DFT results

Formula	Symmetry	System	Theory	Result
HfZrZn	I4mm, No. 107	-	GGA-PBEsol	D(E) averaged from about 0.2 eV below to about 0.2 eV above E$_F$ 0.928 states/eV per atom; ⟨v$_F$⟩ 3.439 10⁵ m/s; polycrystalline shear modulus in the Voigt-Reuss-Hill approximation 46.66 GPa; Hill-averaged Young's modulus 123.0 GPa; elastic modulus C$_{11}$ 163.1 GPa; elastic modulus C$_{12}$ 77.27 GPa
titanium (Ti)	Fm$\bar{3}$m, No. 225	(001)-oriented surface, 8.1 Å film	GGA-PBE	D(E) averaged from about 0.2 eV below to about 0.2 eV above E$_F$ 1.797 states/eV per atom